Simulation summary

We ran rev-vdW-DF2 on MgZnCdSeTe<sub>2</sub> (space group C2) and found that its V/N is 30.2 Å^3/atom.
When Pb<sub>2</sub>SeTe (space group P3m1) (at 0.5 GPa) is calculated with HSE06 hybrid DFT, the V/N is 39.0 Å^3/atom.
In the lab, InP (F-43m) shows a band gap of 1.3 eV (300 K). We ran HISS on InP and found that its computed energy band gap is 1.74 eV.
When In<sub>3</sub>GaAs<sub>3</sub>Sb (space group Pm) is calculated with BEEF-vdW, the formation energy from the elements is -0.18 eV atom⁻¹.
We ran PBEsol+U+SOC on MnO (space group P6<sub>3</sub>mc) (remark: not the ground state) and found that its magnetization M is 2.50 μ_B/atom.
We ran DFT (PBEsol) on MgZnO<sub>2</sub> (space group P3m1) (2 + 2 superlattice) and found that its lattice thermal conductivity (κ<sub>xx</sub> + κ<sub>yy</sub> + κ<sub>zz</sub>)/3 at room temperature is 31.41 W/m·K, its κ<sub>ph</sub>(300 K) perpendicular to the c axis is 37.83 W/m·K, its phonon thermal conductivity along the c-axis at room temperature is 18.56 W/m·K and its Tr(κ<sub>L</sub>)/3 at room temperature with zero isotopic mass variance is 33.73 W/m·K.
We ran vdW-DF-C09 on SnSTe (space group F-43m) (remark: doubtful: it includes the strain energy of another functional's geometry) and found that its formation energy from the elements is -0.35 eV atom⁻¹.
When MgScInSi (space group Pmmm) is calculated with HSE06 hybrid DFT, the formation energy from the elements is -0.31 eV atom⁻¹.